DFT results

hafnium silicon telluride (HfSiTe) [P4/nmm, #129] / r2SCAN+D4 / bulk modulus: 49 GPa
(11$\bar{2}$1)-oriented LaNiZn surface [P$\bar{6}$2m, #189], nonmagnetic calculation / GGA-PBEsol / surface energy: 1.10 J/m²
LiScPd$_{2}$ [Fm$\bar{3}$m, #225] / r²SCAN / net magnetic moment: 0.00 μB per atom
Rb$_{2}$Y$_{3}$BO$_{4}$N$_{2}$ [R$\bar{3}$m, #166] / r²SCAN / Young's modulus: 113 GPa
Fe3Al2Si3 [P-1], temperature: 300, doping: 20 / r²SCAN / conductivity mass with 10²⁰ electrons per cm³ at 300 K: 3.47 mₑ / complexity factor with 10²⁰ electrons per cm³ at 300 K: 2.3 / peak power factor with electrons at 300 K for 10 fs: 16.6 μW/(cm K²) / peak power factor with electrons at 300 K for 10 fs along the best axis: 25.5 μW/(cm K²) / ratio of the best axis's peak power factor with electrons at 300 K to the worst axis's at that doping: 4.2 / conductivity mass with 10²⁰ holes per cm³ at 300 K: 0.77 mₑ
LiVMoS$_{4}$ [Pmma, #51] / r²SCAN / calculated band gap: 0.80 eV
ZrNi$_{4}$In [F$\bar{4}$3m, #216] / r²SCAN / bulk modulus: 180 GPa
PtTlPb [P4/nmm] / r2SCAN+rVV10 / bulk modulus: 79 GPa
vanadium(IV) oxide (VO$_{2}$) [P6$_{3}$/mmc, #194] / r2SCAN+rVV10 (remark: the magnetic order is undecided) / net magnetic moment: 0.28 μB per atom
Al$_{2}$BiSb [I$\bar{4}$2d, #122] / DD-RSH-CAM with spin-orbit coupling / calculated excess of the least direct gap over the band gap by DD-RSH-CAM: 0.00 eV
Ag12V12BrF71 [Pm] / r²SCAN / formation energy: -2.52 eV per atom
Ta2Te2O9 [Pbcn] / r²SCAN / formation energy: -2.12 eV per atom